DFT results

compound, symmetry, method, result
Cl₈Pb₂RbY, "P2/m, #10", r²SCAN+rVV10, electron effective mass along b 0.40 m_0; electron effective mass at 9° from the c axis 1.2 m_0; electron effective mass at 9° from the normal to the bc plane 2.8 m_0
LiMnP₂S₆, "C2/c, #15", r²SCAN+rVV10, hole mass 22° off [101] 4.5 m_0; hole mass along the b-axis 6.0 m_0; hole mass 7° off [10−1] 14 m_0
Ge₃SSe₄Y₈, "R-3m, #166", r2SCAN, average net Bader charge per Y atom 1.76 e; average net Bader charge per Ge atom -2.13 e; average net Bader charge per Se atom -1.52 e; average net Bader charge per S atom -1.60 e
SrBiFeO4, P21/m, r²SCAN+U shifted to the HSE06 gap, direct absorption onset at α = 1 μm⁻¹ 3.85 eV; calculated onset energy in excess of the band gap Eg 0.10 eV; direct absorption onset at α = 10 μm⁻¹ 4.26 eV; direct-transition absorption coefficient α(589 nm) 0.00 per μm; ideal PCE at 0.5 μm absorber thickness (direct transitions only) 0.2 %
C₈H₄O₈Pb₂, "P-1, #2", r²SCAN+rVV10, distance between the nearest hydrogen and carbon atoms 1.09 Å; distance between the nearest carbon and oxygen atoms 1.25 Å; distance between the nearest lead and oxygen atoms 2.47 Å
Al₁₂Mg₁₆Y, "I-43m, #217", r2SCAN, intraband plasma frequency 3.96 eV; square root of the mean-square Fermi velocity 5.65 ×10⁵ m/s; bulk resistivity × electron mean free path 20.1 ×10⁻¹⁶ Ω m²
CuIn₂NiRh₄, "P4/mmm, #123", r2SCAN, average net Bader charge per Ni atom 0.28 e; average net Bader charge per Rh atom -0.48 e; average net Bader charge per Cu atom 0.18 e; average net Bader charge per In atom 0.72 e
As₆CeSr₃Th₂, "C2/m, #12", r²SCAN+rVV10, distance between the nearest cerium and arsenic atoms 2.95 Å; distance between the nearest thorium and arsenic atoms 2.98 Å; distance between the nearest strontium and arsenic atoms 3.17 Å
RhRuTaZn, "F-43m, #216", r2SCAN, DOS at the Fermi level (SOC included) 0.08 per eV per atom; atomisation energy per atom including spin-orbit effects 5.67 eV per atom
Cu₂GeHgS₃Se, "Cm, #8", r2SCAN, elastic stiffness constant C44 36.9 GPa; elastic stiffness constant C55 37.0 GPa; elastic stiffness constant C66 17.4 GPa; elastic stiffness constant C15 -1.3 GPa; elastic stiffness constant C25 0.5 GPa; elastic stiffness constant C35 -0.7 GPa
Cl₇RuTl₃, "Cm, #8", HSE06, calculated smallest valence-to-conduction band separation at the same k-point 1.54 eV
MnNi9Cu2, P4/mmm, r2SCAN, bulk modulus B0 199 GPa